wurtzite GaN with Ca on 8.33% of the cation sites and Ta on 4.17% of the cation sites, stress-free, one quasi-random Ga42Ca4Ta2N48 cell, single domain | HSE06 hybrid DFT (remark: the same calculation in r2SCAN+rVV10 missed its lab check) | piezoelectric strain coefficient d33: 4.4 pm/V | piezoelectric strain coefficient d31: -2.0 pm/V | piezoelectric strain coefficient d15: -3.2 pm/V | effective d33,f of a film clamped by its substrate, along c: 3.07 pm/V
wurtzite GaN with Li on 4.17% of the cation sites and Nb on 4.17% of the cation sites, stress-free, one quasi-random Ga44Li2Nb2N48 cell, single domain | r2SCAN+rVV10 (remark: this method missed its lab check) | piezoelectric strain coefficient d33: 3.3 pm/V | piezoelectric strain coefficient d31: -1.6 pm/V | piezoelectric strain coefficient d15: -3.1 pm/V | effective d33,f of a film clamped by its substrate, along c: 2.44 pm/V
wurtzite AlN with an In cation site fraction of 8.33% and every dopant column along c fully occupied, no applied stress or strain, Al44In4N48 cell, mono-domain | HSE06 hybrid DFT (remark: the same calculation in r2SCAN+rVV10 missed its lab check) | piezoelectric strain coefficient d33: 5.1 pm/V | piezoelectric strain coefficient d31: -2.2 pm/V | piezoelectric strain coefficient d15: -3.0 pm/V | effective d33,f of a film clamped by its substrate, along c: 3.86 pm/V
ZrO2:(Sc,Nb) in the polar Pca2₁ phase, on 6.25% and 6.25% of cation sites respectively, mechanically free, single Zr28Sc2Nb2O64 SQS, monodomain, long axis as 1, polarization as 3, sign of P taken from the fluorite reference | GGA-PBEsol (remark: not checked against measurements) | piezoelectric strain coefficient d33: -2.4 pm/V | piezoelectric strain coefficient d31: -3.2 pm/V | piezoelectric strain coefficient d32: -3.0 pm/V | piezoelectric strain coefficient d15: -3.7 pm/V | piezoelectric strain coefficient d24: 10.0 pm/V | effective d33,f of a film clamped by its substrate, along c: -4.33 pm/V
yttrium-doped wurtzite GaN (16.7% of cation sites), cell and ions relaxed to zero stress, one Ga40Y8N48 SQS cell, single ferroelectric domain | DFT-LDA (remark: the same calculation in r2SCAN+rVV10 missed its lab check) | piezoelectric strain coefficient d33: 8.1 pm/V | piezoelectric strain coefficient d31: -3.7 pm/V | piezoelectric strain coefficient d15: -4.9 pm/V | effective d33,f of a film clamped by its substrate, along c: 5.02 pm/V
polar orthorhombic (space group No. 29) Hf0.5Zr0.5O2 with Y on 6.25% of cation sites, compensating V_O on 1.56% and uncompensated V_O on 3.12% of O sites, mechanically free, single Hf15Zr15Y2O61 SQS, monodomain, long axis as 1, polarization as 3, sign of P taken from the fluorite reference | r2SCAN meta-GGA (remark: not checked against measurements) | piezoelectric strain coefficient d33: -2.7 pm/V | piezoelectric strain coefficient d31: -2.2 pm/V | piezoelectric strain coefficient d32: -2.2 pm/V | piezoelectric strain coefficient d15: -3.1 pm/V | piezoelectric strain coefficient d24: 7.5 pm/V | effective d33,f of a film clamped by its substrate, along c: -4.14 pm/V
wurtzite GaN doped with Mg on 18.8% of cation sites and charge-compensated by vacancies on 6.25% of the N sites, cell and ions relaxed to zero stress, one Ga39Mg9N45 SQS cell, single ferroelectric domain | DFT-LDA (remark: the same calculation in r2SCAN+rVV10 missed its lab check) | piezoelectric strain coefficient d33: 4.6 pm/V | piezoelectric strain coefficient d31: -2.2 pm/V | piezoelectric strain coefficient d15: -4.7 pm/V | effective d33,f of a film clamped by its substrate, along c: 3.25 pm/V
wurtzite AlN co-doped with Be (25% of cation sites) and Ti (25% of cation sites), cell and ions relaxed to zero stress, one Al24Be12Ti12N48 SQS cell, single ferroelectric domain | HSE06 hybrid DFT (remark: the same calculation in r2SCAN+rVV10 missed its lab check; linear only in small strains) | piezoelectric strain coefficient d33: 20.5 pm/V | piezoelectric strain coefficient d31: -5.8 pm/V | piezoelectric strain coefficient d15: 0.5 pm/V | effective d33,f of a film clamped by its substrate, along c: 13.17 pm/V
GaN (wurtzite), Hf content 18.8% of cation sites, compensating cation vacancies 6.25% of cation sites, cell and ions relaxed to zero stress, one Ga36Hf9N48 SQS cell, single ferroelectric domain | r2SCAN meta-GGA (remark: the same calculation in r2SCAN+rVV10 missed its lab check; functionals disagree widely) | piezoelectric strain coefficient d33: 6.5 pm/V | effective d33,f of a film clamped by its substrate, along c: 4.14 pm/V
wurtzite GaN with Lu on 4.17% of the cation sites, stress-free, one quasi-random Ga46Lu2N48 cell, single domain | GGA-PBEsol (remark: the same calculation in r2SCAN+rVV10 missed its lab check) | piezoelectric strain coefficient d33: 3.3 pm/V | piezoelectric strain coefficient d31: -1.7 pm/V | piezoelectric strain coefficient d15: -3.4 pm/V | effective d33,f of a film clamped by its substrate, along c: 2.34 pm/V
wurtzite GaN co-doped with Zn (12.5% of cation sites) and W (4.17% of cation sites), cell and ions relaxed to zero stress, one Ga40Zn6W2N48 SQS cell, single ferroelectric domain | r2SCAN meta-GGA (remark: the same calculation in r2SCAN+rVV10 missed its lab check) | piezoelectric strain coefficient d33: 2.8 pm/V | piezoelectric strain coefficient d31: -1.4 pm/V | piezoelectric strain coefficient d15: -2.6 pm/V | effective d33,f of a film clamped by its substrate, along c: 2.05 pm/V
wurtzite GaN co-doped with Zn (25% of cation sites) and Zr (25% of cation sites), cell and ions relaxed to zero stress, one Ga24Zn12Zr12N48 SQS cell, single ferroelectric domain | DFT-LDA (remark: the same calculation in r2SCAN+rVV10 missed its lab check) | piezoelectric strain coefficient d33: 27.8 pm/V | piezoelectric strain coefficient d31: -9.8 pm/V | piezoelectric strain coefficient d15: -4.3 pm/V | effective d33,f of a film clamped by its substrate, along c: 15.46 pm/V
wurtzite Zn0.67Mg0.33O with Ce on 4.17% of the cation sites and compensating vacancies on 4.17% of the cation sites, stress-free, one quasi-random Zn28Mg16Ce2O48 cell, single domain | HSE06 hybrid DFT (remark: the same calculation in r2SCAN+rVV10 missed its lab check) | piezoelectric strain coefficient d33: 17.5 pm/V | piezoelectric strain coefficient d31: -6.9 pm/V | piezoelectric strain coefficient d15: -7.2 pm/V | effective d33,f of a film clamped by its substrate, along c: 9.46 pm/V
wurtzite GaN co-doped with Li (2.08% of cation sites) and Ti (4.17% of cation sites), cell and ions relaxed to zero stress, one Ga45Ti2LiN48 SQS cell, single ferroelectric domain | r2SCAN+rVV10 (remark: this method missed its lab check) | piezoelectric strain coefficient d33: 3.0 pm/V | piezoelectric strain coefficient d31: -1.5 pm/V | piezoelectric strain coefficient d15: -3.1 pm/V | effective d33,f of a film clamped by its substrate, along c: 2.22 pm/V
wurtzite Al0.67Sc0.33N with 8.33% of the anions replaced by P, cell and ions relaxed to zero stress, one Al32Sc16P4N44 SQS cell, single ferroelectric domain | HSE06 hybrid DFT (remark: the same calculation in r2SCAN+rVV10 missed its lab check) | piezoelectric strain coefficient d33: 11.9 pm/V | piezoelectric strain coefficient d31: -4.5 pm/V | piezoelectric strain coefficient d15: -2.4 pm/V | effective d33,f of a film clamped by its substrate, along c: 7.72 pm/V
polar orthorhombic (Pca2_1) Hf0.5Zr0.5O2, La on 12.5% of cation sites, Si on 6.25% of cation sites, compensating O vacancies on 3.12% of O sites, mechanically free, single Hf13Zr13La4Si2O62 SQS, monodomain, long axis as 1, polarization as 3, sign of P taken from the fluorite reference | GGA-PBEsol (remark: not checked against measurements; functionals disagree widely) | piezoelectric strain coefficient d33: 2.7 pm/V | effective d33,f of a film clamped by its substrate, along c: 0.37 pm/V